Computed values

Crystal	Case	Functional	Remark	Segregation energy from a substitutional site in bulk NiAl (negative if bound) [eV]
Mn substituting for Ni at the NiAl(110)/Ta-terminated WC-type TaN(0001) coincidence interface	solute replacing the most compressed Ni atom, one per 1.51 nm², 13:20 surface-cell coincidence, 16.1° rotation, strain on TaN 1.5% and -0.6%	r2SCAN meta-GGA	not checked against measurements; an idealized interface, with no sites tried inside the TaN	0.07
Cu_Ni at the NiAl(110)//Ru(0001) CSL interface	solute replacing Ni at its most open site, area per solute 0.93 nm², 8:15 surface unit-cell matching, misorientation 30°, Ru ε = -0.2% / -2.2%	r2SCAN meta-GGA	not checked against measurements; an idealized interface, with no sites tried inside the Ru	-0.36
Mo substituting for Al at the coincidence interface of NiAl(110) with N-terminated wurtzite AlN(000-1)	substituting for Al 2.8 Å from the interface plane, one solute atom per 0.93 nm², matched at 8:11 surface cells, rotated by 12.4°, AlN strained by 3.7% and -2.7%	r2SCAN meta-GGA	not checked against measurements; an idealized interface, with no sites tried inside the AlN	-0.39
W substituting for Ni at the Σ5 (210)[001] symmetric tilt grain boundary in CsCl-type NiAl	substituting for Ni 2.7 Å from the boundary plane, one solute atom per 0.73 nm²	r2SCAN meta-GGA	not checked against measurements	0.01